According to HSE06 on r²SCAN geometries, an O atom (bonded to 3 In and 1 Zn; 1.81 Å from the defect) at interstitial H (charge -1; as a hydroxyl; nearest metals Zn at 2.3 Å, Zn at 2.4 Å, Zn at 2.5 Å, Zn at 2.6 Å and In at 2.8 Å) in amorphous In-Ga-Zn oxide (In:Ga:Zn = 2:1:3) (remark: such values missed their lab check; a learned potential made the glass; metals trap two of the electrons, and in HSE06 such forms are almost never as stable as charge +1; includes a lasting rearrangement of the glass; the sign means little, as η is near 1) has a ¹⁷O QCC (C_Q) of -1.84 MHz.